DFT results

BEEF-vdW run on monoclinic WIr2 in C2/m, monoclinic finished: density of states within about 0.2 eV of the Fermi energy = 0.882 states/eV per atom